DFT results

a-InZnO (In:Zn = 1:5), O atom (bonded to 1 In and 3 Zn; 3.55 Å from the defect) at an O vacancy (charge +2; the missing O was bonded to 4 Zn; nearest metals Zn at 1.9 Å, Zn at 2.0 Å, Zn at 2.1 Å, Zn at 2.5 Å and Zn at 2.9 Å)
functional: r2SCAN
remark: not checked against measurements; a learned potential made the glass; without the cell's charged background, about 0.2 eV higher per unit of positive charge; with the core hole its sign may differ
ΔEB(O 1s, initial state) with respect to the pristine-film O average: 0.28 eV
initial-state oxygen 1s core-electron binding energy minus that of the same atom without the defect: -0.35 eV